Crystal & Space group & System & Functional & Result \\
\hline
NaNiO2 & P21/c & (010) surface, 4.5 Å film & r2SCAN & ⟨d$_{NN}$⟩ 1.970 angstrom; film thickness t from the outermost nuclear positions 3.381 angstrom; shortest interatomic distance d$_{min}$ 1.832 angstrom \\
WNb$_{3}$Te$_{8}$ & - & 2D sheet & r2SCAN & ⟨d$_{NN}$⟩ 2.762 angstrom; out-of-plane distance between the outermost atoms 3.899 angstrom; unit cell dimension a 7.347 angstrom; average bond length from W to its 6 closest atoms 2.744 angstrom; average bond length from Nb to its 6 closest atoms 2.808 angstrom \\
Pd$_{3}$S (100) surface & No. 63 & d$_{slab}$ = 11.0 Å & r2SCAN & ⟨d$_{NN}$⟩ 2.294 angstrom; film thickness t from the outermost nuclear positions 9.931 angstrom; shortest interatomic distance d$_{min}$ 2.239 angstrom \\
Rh$_{4}$Cr & - & slab model of the (110) surface, ≈13-Å-thick layer, film plane {210} in the underlying cubic frame, outermost Rh exchanged for Co & PBEsol & ⟨d$_{NN}$⟩ 2.514 angstrom; out-of-plane distance between the outermost atoms 11.13 angstrom; substituent–host NN distance in the slab 2.397 angstrom \\
CoIrTi$_{6}$ (100) surface & No. 139 & d$_{slab}$ = 4.3 Å & r2SCAN & ⟨d$_{NN}$⟩ 2.508 angstrom; film thickness t from the outermost nuclear positions 2.179 angstrom; shortest interatomic distance d$_{min}$ 2.434 angstrom \\
MnAg$_{3}$F$_{7}$ & - & slab model of the (010) surface, ≈11-Å-thick layer with the outermost Ag substituted by Cu, indices in the ordered crystal's lattice basis & PBEsol & ⟨d$_{NN}$⟩ 1.943 angstrom; out-of-plane distance between the outermost atoms 9.477 angstrom; substituent–host NN distance in the slab 1.915 angstrom \\
YLa$_{2}$Mg$_{5}$ (110) surface & No. 139 & d$_{slab}$ = 7.7 Å & r2SCAN & ⟨d$_{NN}$⟩ 3.170 angstrom; film thickness t from the outermost nuclear positions 5.221 angstrom; shortest interatomic distance d$_{min}$ 3.017 angstrom \\
Nb5Ru3 & P4/mmm & (110) surface, 6.7 Å film & r2SCAN & ⟨d$_{NN}$⟩ 2.663 angstrom; film thickness t from the outermost nuclear positions 4.651 angstrom; shortest interatomic distance d$_{min}$ 2.570 angstrom \\
Sc$_{2}$Se$_{2}$Te (100) surface & No. 71 & d$_{slab}$ = 5.9 Å & HSE06 & ⟨d$_{NN}$⟩ 2.657 angstrom; film thickness t from the outermost nuclear positions 4.248 angstrom; shortest interatomic distance d$_{min}$ 2.531 angstrom \\
Tl6SePo2 & C2/m & (001) surface, 8.2 Å film & PBEsol & ⟨d$_{NN}$⟩ 3.086 angstrom; film thickness t from the outermost nuclear positions 5.765 angstrom; shortest interatomic distance d$_{min}$ 3.005 angstrom \\
Al$_{5}$CuPtCo (110) surface & No. 99 & d$_{slab}$ = 10.0 Å & r2SCAN & ⟨d$_{NN}$⟩ 2.553 angstrom; film thickness t from the outermost nuclear positions 8.397 angstrom; shortest interatomic distance d$_{min}$ 2.418 angstrom \\
Bi$_{5}$Se$_{8}$ (001) surface & No. 216 & d$_{slab}$ = 11.9 Å & r2SCAN & ⟨d$_{NN}$⟩ 2.736 angstrom; film thickness t from the outermost nuclear positions 9.210 angstrom; shortest interatomic distance d$_{min}$ 2.703 angstrom \\
Mo$_{6}$NbTaTi (100) surface & No. 42 & d$_{slab}$ = 9.1 Å & r2SCAN & ⟨d$_{NN}$⟩ 2.692 angstrom; film thickness t from the outermost nuclear positions 6.950 angstrom; shortest interatomic distance d$_{min}$ 2.649 angstrom \\
Pt$_{3}$MgO$_{8}$ & No. 166 & 2D sheet, 2 ML & r2SCAN+D3(BJ) & ⟨d$_{NN}$⟩ 1.993 angstrom; out-of-plane distance between the outermost atoms 6.247 angstrom; mean interlayer spacing ⟨d⟩ 4.280 angstrom \\
Ta3W4 & I4/mmm & (101) surface, 9.5 Å film & r2SCAN & ⟨d$_{NN}$⟩ 2.676 angstrom; film thickness t from the outermost nuclear positions 8.668 angstrom; shortest interatomic distance d$_{min}$ 2.573 angstrom \\
WTaN$_{2}$ (010) surface & No. 36 & d$_{slab}$ = 8.7 Å & r2SCAN & ⟨d$_{NN}$⟩ 2.134 angstrom; film thickness t from the outermost nuclear positions 7.077 angstrom; shortest interatomic distance d$_{min}$ 2.058 angstrom \\